DFT results

gaseous Ga(NH2)(NHtBu)2, name: amidobis(tert-butylamido)gallium by ωB97X-D3(BJ) => q$_{Hirshfeld}$(Ga) 0.54 e, amido ligand charge (Hirshfeld) -0.20 e, Hirshfeld charge on each tert-butylamido ligand -0.17 e